Computed values

At the PBEsol level, a neutral interstitial N atom in Ti5Ge3 in P6_3/mcm, #193 (32 atoms per supercell) shows a density of states within about 0.4 eV of the Fermi level of 0.702 states/eV per atom.

According to PBEsol, famatinite Cu3SbS4 has a density of states within about 0.4 eV of the Fermi level of 0.313 states/eV per atom.

According to PBEsol, YNiAl in P-62m has a density of states within about 0.4 eV of the Fermi level of 0.723 states/eV per atom.

At the PBE level, a neutral vacant Hf site (next to 6 P and 3 Ti) in Hf2Ti2P3 in R3, #146 (28 atoms per supercell) shows a density of states within about 0.4 eV of the Fermi level of 0.582 states/eV per atom.

According to WC, Nb3CN2 in P-6m2, #187 has a density of states within about 0.4 eV of the Fermi level of 0.387 states/eV per atom.

According to r2SCAN, Al substituting for Ir in pyrite-type iridium oxide (Al doping level: 25%) has a density of states within about 0.4 eV of the Fermi level of 0.537 states/eV per atom.

According to LDA, neutral C on the N site (site 1 of 2) in Ti4CN3 in Pmmm, #47 (32 atoms per supercell) has a density of states within about 0.4 eV of the Fermi level of 0.350 states/eV per atom.

According to PBEsol, V2CoNiSi8 in C2/m, #12 has a density of states within about 0.4 eV of the Fermi level of 0.465 states/eV per atom.